First-principles data

compound; symmetry; functional; result; experiment
LaHg3; P63/mmc, #194; r2SCAN; "density ρ 11.85 g/cc; E_compound − E_competing phases -23 meV per atom; E_coh per atom 1.84 eV/atom; electronic density of states at the Fermi level N(E_F) 0.65 per eV per atom"; density 12.3 g/cm³ (Ni3Sn type, hexagonal, X-ray density, calculated from measured cell)
L-SbOF; Pnma; r2SCAN+rVV10; "separation between the STH level and the top of the valence band 1.28 eV; E_ST (hole) 0.212 eV"; -